Formula & Case & Theory & Remark & Nickel 2p3/2 core-electron binding energy shift (ΔCEBE) from the same level in the substrate [eV] \\
\hline
bare NiSi(010), in the setting Pnma, whose b is the shortest axis & surface Ni atom (bonded to 4 Si, and to 2 C of the adsorbate; 0.2 Å above the adsorbate-free surface's top heavy atom) beside intact adsorbed MgCp2, coverage 0.89 per nm² & PBEsol ΔSCF on r2SCAN+rVV10 geometries & its lab check passed, but had no case like this; the thin slab distorts; the surface is metastable, as it has a lower form; partly dissociated, with a bond stretched by over 18%; at best metastable, as a reacted form is lower & -0.66 \\